Calculated properties

When Mn at the Ir/TaN coincidence phase boundary, (111) plane of Ir against the Ta-terminated (0001) plane of WC-type TaN (most stable site, one solute atom per 1.02 nm², matched at 16:13 surface cells, rotated by 13.9°, TaN strained by 2.7% and 2.7%) is calculated with r²SCAN (remark: an idealized interface, with no sites tried inside the TaN), the smallest Mn-Ir spacing around the Mn solute is 2.66 Å, the QTAIM charge of the Mn solute is 1.01 e, the Hirshfeld spin moment of the Mn solute is 3.58 μ_B and the Voronoi cell volume of the Mn solute is 14.5 Å3.